Q: What does RPBE on r2SCAN geometries give for V dissolved in molybdenum hemicarbide (Pbcn) (chemical-potential range limited by precipitation of the pure elements or by vacancies forming spontaneously, without other compounds as competing phases) (remark: not checked against measurements)?
A: The equilibrium activation energy for diffusion by the interstitial mechanism, relative to its most stable site (Mo-rich limit) is 5.62 eV and the equilibrium activation energy for diffusion by the interstitial mechanism, relative to its most stable site (C-rich limit) is 5.89 eV.

Task: estimate the r2SCAN meta-GGA result for Nb dissolved in tungsten hemicarbide (P-31m) (chemical-potential range limited by precipitation of the pure elements or by vacancies forming spontaneously, without other compounds as competing phases) (remark: not checked against measurements).
Answer: equilibrium activation energy for diffusion by the interstitial mechanism, relative to its most stable site (W-rich limit) 8.11 eV and equilibrium activation energy for diffusion by the interstitial mechanism, relative to its most stable site (C-rich limit) 8.15 eV

Task: estimate the optB86b-vdW on r2SCAN geometries result for dissolved Mg in Ni2Si (Pnma) (rich limits set by the pure elements or spontaneous vacancies, ignoring other compounds) (remark: not checked against measurements; the whole cell distorts, so it may depend on the cell's size; this route is in doubt).
Answer: equilibrium activation energy for diffusion by the interstitial mechanism, relative to its most stable site (Ni-rich limit) 5.45 eV and equilibrium activation energy for diffusion by the interstitial mechanism, relative to its most stable site (Si-rich limit) 4.49 eV

Task: estimate the RPBE on r2SCAN geometries result for W dissolved in molybdenum monophosphide (P-6m2) (chemical-potential range limited by precipitation of the pure elements or by vacancies forming spontaneously, without other compounds as competing phases) (remark: not checked against measurements; this route is in doubt).
Answer: equilibrium activation energy for diffusion by the interstitial mechanism, relative to its most stable site (Mo-rich limit) 7.77 eV and equilibrium activation energy for diffusion by the interstitial mechanism, relative to its most stable site (P-rich limit) 9.03 eV

Q: What does optB86b-vdW on r2SCAN geometries give for In dissolved in niobium disilicide (P6₂22) (chemical-potential range limited by precipitation of the pure elements or by vacancies forming spontaneously, without other compounds as competing phases) (remark: not checked against measurements)?
A: The equilibrium activation energy for diffusion by the interstitial mechanism, relative to its most stable site (Nb-rich limit) is 5.59 eV and the equilibrium activation energy for diffusion by the interstitial mechanism, relative to its most stable site (Si-rich limit) is 4.79 eV.

Q: What does r2SCAN meta-GGA give for dissolved Cr in RuSi (Pm-3m) (rich limits set by the pure elements or spontaneous vacancies, ignoring other compounds) (remark: not checked against measurements; this route is in doubt)?
A: The equilibrium activation energy for diffusion by the interstitial mechanism, relative to its most stable site (Ru-rich limit) is 7.22 eV and the equilibrium activation energy for diffusion by the interstitial mechanism, relative to its most stable site (Si-rich limit) is 7.48 eV.

Q: What does RPBE on r2SCAN geometries give for Cr dissolved in niobium(III) nitride (P-6m2) (chemical-potential range limited by precipitation of the pure elements or by vacancies forming spontaneously, without other compounds as competing phases) (remark: not checked against measurements)?
A: The equilibrium activation energy for diffusion by the interstitial mechanism, relative to its most stable site (Nb-rich limit) is 8.26 eV and the equilibrium activation energy for diffusion by the interstitial mechanism, relative to its most stable site (N-rich limit) is 10.17 eV.

Task: estimate the RPBE on r2SCAN geometries result for Be dissolved in tantalum(III) nitride (P-62m) (chemical-potential range limited by precipitation of the pure elements or by vacancies forming spontaneously, without other compounds as competing phases) (remark: not checked against measurements; may not be converged with the cell's size; this route is in doubt).
Answer: equilibrium activation energy for diffusion by the interstitial mechanism, relative to its most stable site (Ta-rich limit) 3.80 eV and equilibrium activation energy for diffusion by the interstitial mechanism, relative to its most stable site (N-rich limit) 5.77 eV

Task: estimate the RPBE on r2SCAN geometries result for Sb dissolved in moly disilicide (I4/mmm) (chemical-potential range limited by precipitation of the pure elements or by vacancies forming spontaneously, without other compounds as competing phases) (remark: not checked against measurements; may not be converged with the cell's size; this route is in doubt).
Answer: equilibrium activation energy for diffusion by the interstitial mechanism, relative to its most stable site (Mo-rich limit) 8.43 eV and equilibrium activation energy for diffusion by the interstitial mechanism, relative to its most stable site (Si-rich limit) 7.74 eV